HISS run on Al2CNOY (space group #166) finished: calculated bandgap energy = 1.34 eV
BLYP run on BaPd2Sn (space group #12) finished: calculated bandgap energy = 0.00 eV
r2SCAN+rVV10 run on RhSnSr (space group #129) finished: calculated bandgap energy = 0.00 eV
r2SCAN50 run on BeCdHgSe3 (space group #44) finished: calculated bandgap energy = 3.67 eV
GGA-PBEsol run on Pb4STe3 (space group #12), -0.75% uniaxial strain parallel to [010] finished: calculated bandgap energy = 0.49 eV
PBE0-1/3 run on Ca6S3SeTe2 (space group #5), with the lattice vectors of Sr6Te2S3Se finished: calculated bandgap energy = 4.26 eV
r²SCAN run on Al3As2N (space group #119), +4.5% (001) biaxial strain, out-of-plane dimension fixed finished: calculated bandgap energy = 0.86 eV
vdW-DF-C09 run on CsAuF6 (space group R-3), -3% biaxial strain in the (10-10) plane finished: calculated bandgap energy = 1.78 eV
r²SCAN run on Ta3Te4 (space group #176) finished: calculated bandgap energy = 0.00 eV
PBE0 run on CdHgSSe (space group Pmm2) finished: calculated bandgap energy = 1.46 eV
LAK run on Co2HfSi2 (space group #139) finished: calculated bandgap energy = 0.00 eV
HSE run on CaGe6Pt2Sr (space group #38), with the lattice vectors of BaSrPt2Ge6 finished: calculated bandgap energy = 0.00 eV
HSEsol run on Rb2SnCd2Te4 (space group C2/m), on the lattice of Rb2SnZn2Te4 finished: calculated bandgap energy = 1.42 eV
GGA-PBEsol run on N2Te (space group #227), with the lattice vectors of WN2 finished: calculated bandgap energy = 0.00 eV
AM05 run on AgCsMgS2 (space group #67), +3% (010) biaxial strain finished: calculated bandgap energy = 2.56 eV
r²SCAN run on MgPb3S2Se2 (space group Pmm2) finished: calculated bandgap energy = 0.49 eV